{"formula": "CuMg4La", "sg": "P-62m", "xc": "r2SCAN", "calculated band gap [eV]": 0.00}
{"formula": "TiBa2S4", "sg": "Pnma", "xc": "HSE06", "calculated band gap [eV]": 2.96}
{"formula": "Sr2PtZnGe2", "sg": "Pmmn", "xc": "r2SCAN+rVV10", "calculated band gap [eV]": 0.00}
{"formula": "NbK4Se4F", "sg": "P-43m", "xc": "HSE06", "calculated band gap [eV]": 3.04}
{"formula": "Zr4PdCd", "sg": "P4/mmm", "xc": "r2SCAN", "calculated band gap [eV]": 0.00}
{"formula": "BaGa2H2", "sg": "P-3m1", "xc": "HSE06", "calculated band gap [eV]": 0.00}
{"formula": "Ba2LaGaO5", "sg": "Ima2", "xc": "DD-r2SCANH with spin-orbit coupling", "calculated band gap [eV]": 6.29}
{"formula": "Th2SnH4", "sg": "I4/mcm", "xc": "r2SCAN", "calculated band gap [eV]": 0.00}
{"formula": "CdClF", "sg": "P4/nmm", "xc": "HSE06", "calculated band gap [eV]": 3.90}
{"formula": "Pb2SnF6", "sg": "Aem2", "xc": "HSE06", "calculated band gap [eV]": 4.27}
{"formula": "NaAlSnS4", "sg": "I-4", "xc": "r2SCAN+rVV10", "calculated band gap [eV]": 3.27}
{"formula": "SrCdBi2", "sg": "I4/mmm", "xc": "r2SCAN+rVV10", "calculated band gap [eV]": 0.00}
{"formula": "Al4AuPd", "sg": "P4/mmm", "xc": "PBE", "calculated band gap [eV]": 0.00}
{"formula": "V2O5 (divanadium pentoxide)", "sg": "Cmcm", "observed": "V2O5 (orthorhombic, Pmmn): optical gap 2.2 eV (single crystal, optical absorption edge)", "xc": "HSE06", "calculated band gap [eV]": 1.87}
{"formula": "VSnCsO4", "sg": "P3m1", "xc": "HSE06", "calculated band gap [eV]": 4.13}
{"formula": "Tl2NaF3", "sg": "I4/mmm", "xc": "HSE06", "calculated band gap [eV]": 3.80}